First-principles data

According to PBEsol on r2SCAN geometries, Pt on Ru's site in amorphous Ru50Ti50 (mean over sites) (remark: not checked against measurements; a learned potential made the glass) has a substitution energy (against bulk Pt and bulk Ru) of -0.89 eV. At the BEEF-vdW on rescaled rev-vdW-DF2 geometries level, Ir replacing one Si atom at a depth of 3.1 Å in Ni-terminated δ-Ni2Si(100) (axes b < a < c) (remark: the same calculation in rev-vdW-DF2 missed its lab check on pure metals; the clean slab may be magnetic; a whole plane shifted sideways, so it may depend on the slab's size) shows a substitution energy (Ir taken from solid Ir, Si returned to solid Si) of 2.49 eV.